DFT results

K3BaNb4O12 [Im-3m], u: 3.4, double counting: following, bands: r2scan, kelvin: 600
functional: r2SCAN+DMFT at 600 K with U = 3.4 eV, paramagnetic
paramagnetic DMFT band gap: 0.0 eV
DMFT mass enhancement: 1.10
DMFT Sommerfeld coefficient per mole of formula units: 10.1 mJ/(mol K²)
maximum single-axis long-lived local moment of the paramagnetic phase from DMFT: 0.08 Bohr magnetons
largest instantaneous local magnetic moment along one axis from DMFT: 1.36 Bohr magnetons

Sn2VO3(BO3) [P21]
functional: r2SCAN+rVV10
largest atomic magnetic moment: 1.47 Bohr magnetons
magnetization: 0.00 T
energy of the lowest non-ferromagnetic order relative to the ferromagnetic state: -4 meV per magnetic atom